Simulation summary

crystal; symmetry; case; theory; remark; result; lab value
Sn2V2SSe7; P3m1; -; rev-vdW-DF2; -; magnetic moment per atom 0.06 Bohr magnetons per atom; -
ordered In0.8Ga0.2As; I-4; -; r²SCAN; -; "unit-cell parameter a 9.513 angstrom; lattice constant c 6.022 angstrom; theoretical density 5.506 g/cm³; average nearest-neighbor distance 2.552 angstrom"; -
neon; Im-3m; (001) in-plane biaxial strain of +2%; LDA; -; calculated E_g^dir 12.00 eV; unstrained Ne (solid, Fm-3m): band gap = 21.5 eV (solid)
Re2Ag; Fmmm; -; PBEsol; without LO-TO splitting; highest phonon wavenumber at q = 0 (without LO–TO splitting) 209 cm^-1; -